formula, symmetry, method, average nearest-neighbor distance around Ni (CN = 6) [Å]
orthorhombic Co₂NiFeGe₈, "Immm, #71", r2SCAN meta-GGA, 2.360
orthorhombic NiCoTa, "Imma, #74", r2SCAN meta-GGA, 2.357